| Compound | Symmetry | Case | Theory | Remark | Result |
|---|---|---|---|---|---|
| stack of MoSe2, WSe2 and WSe2 (bottom to top) in AbA BaB CbC stacking | - | stacking order: bottom → top, anions: uppercase, in-plane lattices: strained to match | rev-vdW-DF2 | not checked against measurements; sensitive to the choice of valence shells | interlayer binding energy per van der Waals gap 22.68 meV/Å² |
| reaction Ru(EtCp)2* + H* → Ru(EtCp)* + EtCpH* on Al/Ru-terminated RuAl(110) | - | EtCpH: 1-ethylcyclopentadiene | RPBE//rev-vdW-DF2 | this method puts whole depositions too far uphill | energy of reaction with all species adsorbed separately -0.86 eV |
| cubic carbon | Fd3̄m | substitutional Cr, charge-state-specific ground-state geometry | DD-r2SCAN | - | V_rel (q = 0) 9.9 Å^3; slope of the defect formation energy versus biaxial strain in the (001) plane (tensile positive) for charge state 0 -517 meV/%; slope of defect formation energy vs. axial tensile strain, uniaxial stress in the [110] direction, q = 0 -256 meV/% |
| C on Te's site beside a vacancy of Te across the layer in free-standing monolayer 2H-MoTe2 | - | - | r2SCAN+rVV10 | not checked against measurements | binding energy of the complex for neutral pair from neutral constituents (> 0 is attractive) 1.46 eV |
| outward diffusion of P at the stepped Ir(211) surface | - | 1.4 P atoms/nm², from its most stable site up to 2.15 Å deep to that on the surface | RPBE on rescaled rev-vdW-DF2 geometries | not checked against measurements; a host atom moved far off its site; metastable, as a structure with a displaced host atom lies lower; the saddle leads to a state with a displaced host atom | overall electronic energy barrier (w/o ZPVE) 0.15 eV |
| aqueous cleavage of the Si-N bond of SiCl(OH)2-NHSiH3 (a cluster model of nitride with leftover Cl) by H2F3⁻ | - | microsolvated by 3 extra waters, 1 mol/L etchant, associative route | r2SCAN-D4/SMD//B3LYP-D4 | this method missed its lab check | ΔG of the reactant complex vs. separated reactants (25 °C) -1.9 kJ mol⁻¹; ΔG‡(TS1) vs. separated reactants (Si–F formation + H transfer, 25 °C) 27.4 kJ mol⁻¹; ΔG(INT1, adduct) at 25 °C relative to separated reactants -7.9 kJ mol⁻¹; Gibbs energy ΔG of transition state 2 (transfer of hydrogen) relative to the infinitely separated reactants at 25 °C 1.9 kJ mol⁻¹; Gibbs free energy of the second intermediate (adduct) relative to the separated reactants at 25 °C -22.4 kJ mol⁻¹; free energy at 25 °C of the third activated complex (cleavage of the Si-N bond) with the separated reactants taken as zero -13.8 kJ mol⁻¹ |
| pristine (1̄11) facet of m-HfO₂ | - | F atom (bonded to Cl, and to Hf of the surface; F-Cl 1.85 Å, F-surface Hf 2.29 Å) of intact adsorbed ClF3, at a coverage of 0.76/nm² | HSE06 ΔSCF on r2SCAN+rVV10 geometries | its lab check passed, but had no case like this; at best metastable, as a reacted form is lower; less sure, as electrons probably drifted into a level that the hole pulls down | F 1s core ionization energy (relative to the vacuum level of the surface with no adsorbate, calibrated using one experimental peak) 690.43 eV |
| IrSi | Pnma | free-standing 1.05 nm diameter [010] nanowire, 20 atoms per repeat, as Ir10Si10 | r2SCAN | - | fractional coordination loss 1 − ⟨Z⟩/Z_bulk of the ideal cut (neighbors within 2.89 Å) 24 %; fraction of atoms with CN < CN_bulk in the ideal bulk-truncated structure 65 % |
| clean (100) surface of copper | - | Cl atom (bonded to 4 Cu of the surface; one of 2 alike) of reacted Cl2 (split into 2 × Cl (on Cu)), at a coverage of 0.99/nm² | r2SCAN ΔSCF on r2SCAN+rVV10 geometries | not checked against measurements; other products may be lower | Cl 2p3/2 XPS BE shift (ref. Cl bonded to Cl in Cl₂ gas, adsorbate-free surface WF added) -4.63 eV; Cl 2p3/2 BE shift due to initial-state effects (reference: Cl attached to one Cl in an isolated Cl₂ molecule, after addition of the work function of the surface without adsorbate) -0.89 eV; core-hole relaxation part of the work-function-corrected ΔEB(Cl 2p3/2) w.r.t. Cl bound to a neighbouring Cl in gas-phase Cl₂ (adsorbate-free surface's φ added) -3.74 eV |
| OH-terminated α-cristobalite SiO₂(101) bearing 4.9 single Si–OH groups per square nanometer | - | C atom (in C4H13N2Si; bonded to 3 H and N; one of 4 alike) of the adsorbed product of the step O-H* + SiH(NMe2)3 → O-SiH(NMe2)2* + HNMe2, at a coverage of 0.61/nm² | HSE06 ΔSCF on r2SCAN+rVV10 geometries | not checked against measurements; the product may have lower forms | EB(C 1s) − EB(C 1s, C bonded to 3 H and N in gas-phase SiH(NMe2)3) 0.09 eV |
| Si dangling bond back-bonded to three Si atoms near the SiO₂/Si(001) interface | - | 0.7 Å into the Si from interface 2, total charge 0, reaction: Si• + H2 → Si-H + H | HISS | one path at one site in one model; an end point may not be fully relaxed; the same calculation in HSE06 missed its lab check | reaction energy referenced to isolated reactants, with the products fully separated 1.04 eV |
| O DB with two Al back bonds near the amorphous Al₂O₃/monolayer MoS₂ interface | - | 2.1 Å into the amorphous Al2O3 from interface 2, total charge 0, reaction: O-H → bare O + H on a nearby anion | HISS | one path at one site in one model; not checked against measurements | Ea (forward) 1.52 eV; backward barrier 0.49 eV; reaction energy 1.03 eV |